DFT results

HfTi5In6 [Immm] was studied in HSE06 (remark: doubtful: it includes the strain energy of another functional's geometry), where its energy of formation equals -0.2 eV per atom. Within r2SCAN, Mn substituting for Ni (Mn_Ni) (next to 9 Ni and 3 Si) in Ni5Si [P-62m, #189] (1 in 30) (remark: doubtful) is found to have a substitution energy of -0.5 eV.